{"compound": "SrAlGaGe2O8", "space_group": "P3", "method": "WC", "remark": "doubtful: it includes the strain energy of another functional's geometry", "E_mix (ref. SrAl2Ge2O8 and SrGa2Ge2O8, both P-3) [meV atom⁻¹]": 2.742}